Simulation summary

With a learned potential, in random cells that it relaxed and DFT didn't, we obtain for Bi₂CaSe₄ in #6 (pair: Bi Ca) an ordering energy ΔE_ord from a machine-learned interatomic potential, in cells optimised with that potential and not with DFT of 21 meV atom⁻¹.
Calculations on W2NiB2 in Immm with the Boltzmann equation for a metal (on r2SCAN's electron-phonon coupling, with PBEsol's spin-orbit correction) yield an electronic mean free path ℓ at T = 300 K from r²SCAN, with any spin–orbit coupling correction included of 8.1 nm, an intrinsic (phonon-limited) resistivity ρ_e-ph at T = 300 K (r²SCAN plus SOC correction, if any) of 40.01 uOhm cm, an electrical resistivity of a square nanowire 8 nm wide at 300 K (r2SCAN, with any SOC correction) of 65.5 uOhm cm, an electron transport relaxation time τ_tr at 300 K (Drude model, r2SCAN, incl. any SOC correction) of 21.6 fs, a maximum-to-minimum directional resistivity ratio of 1.44 and a phonon-limited electrical resistivity at 300 K in the lowest-resistivity direction of 35.04 uOhm cm.
With Boltzmann equation in PET-MAD, on a structure that the potential relaxed and DFT didn't, we obtain for Ca2Sn3O8 in P63mc (temperature: 300) a MLIP-BTE ⟨κ_lat⟩ at 300 K of 5.79 W m-1 K-1, a MLIP-BTE lattice thermal conductivity κ_L in the best-conducting direction at 300 K of 7.04 W m-1 K-1, a Boltzmann-transport lattice thermal conductivity κ_l along the poorest-conducting direction at 300 K from a machine-learned force field of 3.28 W m-1 K-1, a highest-to-lowest directional ratio of lattice thermal conductivity κ_l at 300 K obtained by solving the BTE with a machine learning potential (MLP) of 2.15, a mean phonon thermal conductivity κ_ph at 300 K for isotopically pure material (Boltzmann transport, machine-learned force field) of 5.91 W m-1 K-1 and an average phonon broadening relative to mode frequency at 300 K from the BTE with a machine-learning force field of 1.57 %.
Calculations on Hg₂La(112̄2) surface in #191 with r2SCAN+rVV10 yield an electron work function of 3.36 eV.
With DFT (r2SCAN), we obtain for ordered Sc₀.₂₅Ga₀.₇₅N in #8 an average volume per atom of 12.1 Å3/atom.
Calculations on Ba₂S₃ in #109 with DFT (r2SCAN) yield a shear modulus μ of 16 GPa and an elastic modulus of 41 GPa.
With r2SCAN+rVV10, we obtain for CuHoPbSe₃ in #62 a ΔH_f of -1.19 eV/atom.
Calculations on ScLaTeO₆ in #149 with DFT (r2SCAN) yield a bulk modulus K of 135 GPa.
With G0W0 from r2SCAN, we obtain for HfTeO5 in C2/c (start: r²SCAN) a minimum direct band gap E_g (G0W0 on r2SCAN) of 4.72 eV and a ΔE_g (direct minus fundamental, G0W0 from r²SCAN) of 0.14 eV.
With DFT (r2SCAN), we obtain for calcium ferrate(VI) (CaFeO₄) in #13 an average volume per atom of 11.5 Å3/atom.
With r2SCAN+rVV10, we obtain for the (130) surface of CClF3 in Cmc21 a surface energy σ of 0.10 J/m².
Calculations on the (10-11) surface of Pb2Se3 in P-3m1 with r2SCAN+rVV10 (remark: perhaps lowered by a distortion) yield a surface energy σ of 0.33 J/m².
Calculations on GaMgF₅ in #15 with DFT (r2SCAN) yield an average volume per atom of 11.8 Å3/atom.
With DFT (r2SCAN), we obtain for EuGe2-type calcium disilicide a shear modulus μ of 39 GPa and an elastic modulus of 97 GPa.
With DFT (r2SCAN), we obtain for Al₄CoCeSi₂ in #123 a D_calc of 4.44 g cm⁻³, a decomposition energy ΔE_d (compound minus competing phases) of -34 meV atom⁻¹, a cohesive energy of 4.53 eV/atom and a DOS at E_F of 0.31 per eV per atom.
Calculations on ZrCuSiAs-type ZnLaAsO in #129 with r2SCANh, of the electrons alone, at long wavelengths yield a birefringence magnitude of 0.381 and an optical refractive index of 2.878.